DFT results

* ZnSe2 (space group P63/mmc): DFT-LDA ΔE relative to the pyrite structure 277.7 meV atom⁻¹
* PdTe2 (space group P-3m1): PET-MAD-S 1.6 (machine-learned potential) (remark: doubtful: it includes the strain energy of another functional's geometry) ΔE relative to the pyrite structure -65.94 meV atom⁻¹
* MnS2 (space group Fd-3m): PET-OMat-S (machine-learned potential) (remark: doubtful: it includes the strain energy of another functional's geometry) ΔE relative to the pyrite structure -61.40 meV atom⁻¹
* PdSe2 (space group P63/mmc): PET-MAD-S 1.6 (machine-learned potential) (remark: doubtful: it includes the strain energy of another functional's geometry) ΔE relative to the pyrite structure 281.7 meV atom⁻¹